{"compound": "Sr4V4O11", "space_group": "Pm", "method": "r2SCAN+U", "remark": "without LO-TO splitting", "highest-frequency Γ mode without LO–TO splitting [1/cm]": 744}